DFT results

When Cd2HfSnO6 (R3) is calculated with r2SCAN (remark: without LO-TO splitting), the maximum zone-center phonon frequency (no LO-TO splitting) is 748 cm⁻¹. When A15 V3Au (Pm-3n) (+1.2% biaxial strain in the (001) plane) is calculated with PBEsol (remark: without LO-TO splitting), the maximum zone-center phonon frequency (no LO-TO splitting) is 242 cm⁻¹. When BaSrMgMoO6 (F-43m) is calculated with PBEsol (remark: without LO-TO splitting), the maximum zone-center phonon frequency (no LO-TO splitting) is 802 cm⁻¹. When Cu2CaSiS4 (I-42m) is calculated with PET-OMAD-S (machine-learned potential) (remark: without LO-TO splitting), the maximum zone-center phonon frequency (no LO-TO splitting) is 510 cm⁻¹. We ran B3LYP on ordered Sr2Si0.5Ge0.5O4 (F222) (+2.25% shear strain between [100] and [001]) (remark: without LO-TO splitting) and found that its maximum zone-center phonon frequency (no LO-TO splitting) is 869 cm⁻¹. When ordered HgS0.25Se0.25Te0.5 (P3m1) is calculated with PET-MAD-S 1.6 (machine-learned potential) (remark: without LO-TO splitting), the maximum zone-center phonon frequency (no LO-TO splitting) is 231 cm⁻¹. When Au2AgZn (P4/mmm) is calculated with PBEsol (remark: without LO-TO splitting), the maximum zone-center phonon frequency (no LO-TO splitting) is 178 cm⁻¹. We ran PET-MAD-S 1.6 (machine-learned potential) on W2P3 (P-6m2) (remark: without LO-TO splitting) and found that its maximum zone-center phonon frequency (no LO-TO splitting) is 543 cm⁻¹. When Na2SnMg2Te4 (C2/m) is calculated with r2SCAN (remark: without LO-TO splitting), the maximum zone-center phonon frequency (no LO-TO splitting) is 302 cm⁻¹. When In2C (P63/mmc) is calculated with PET-MAD-S 1.6 (machine-learned potential) (remark: without LO-TO splitting), the maximum zone-center phonon frequency (no LO-TO splitting) is 461 cm⁻¹. We ran rVV10 on ScGeSbTe4 (R3m) (+3% biaxial strain in the (0001) plane, other dimensions held) (remark: without LO-TO splitting) and found that its maximum zone-center phonon frequency (no LO-TO splitting) is 205 cm⁻¹. When Y3PdCu2 (P4/mmm) is calculated with HSE06 (remark: without LO-TO splitting), the maximum zone-center phonon frequency (no LO-TO splitting) is 164 cm⁻¹. When V2AlC MAX phase (+4.5% uniaxial strain along [1-100]) is calculated with r2SCAN (remark: without LO-TO splitting), the maximum zone-center phonon frequency (no LO-TO splitting) is 705 cm⁻¹. We ran MACE-MPA-0 (machine-learned potential) on V2Sn (I4/mmm) (at 3 GPa) (remark: without LO-TO splitting) and found that its maximum zone-center phonon frequency (no LO-TO splitting) is 251 cm⁻¹. When HfNb3PtIn (P1) is calculated with PBEsol (remark: without LO-TO splitting), the maximum zone-center phonon frequency (no LO-TO splitting) is 229 cm⁻¹. When Ba2IrO4 (I4/mmm) is calculated with optB88-vdW (remark: without LO-TO splitting), the maximum zone-center phonon frequency (no LO-TO splitting) is 548 cm⁻¹.